First-principles data

At the PET-OMAD-S (machine-learned potential) level, In3Ga5Al2P6As4 (space group C2, #5) shows a ΔE_f of -0.32 eV per atom.